DFT results

CaPdScO4 [C2/c]
functional: DFT-r2SCAN
density of states effective mass for electrons: 1.6 m0
effective density of states at the conduction band edge at 300 K: 5.2e+19 cm⁻³
spacing of the two lowest conduction bands in the spin channel of the CBM: 1.06 eV
hole effective mass: 7.7 m0
mdh*: 13 m0
Nv at 300 K: 1.1e+21 cm⁻³